Calculated properties

Formula  Space group  Case  Functional  Remark  Distance of the 2 nearest-neighbour Ge atoms from the vacant lattice site [Å]  d(vacancy–Ge) for the 3rd closest Ge [Å]
rutile GeO2  P42/mnm  vacancy on O's site, neutral  HSE06 hybrid DFT  a lower structure may have been missed; this charge state may not be the stable one  1.77  2.07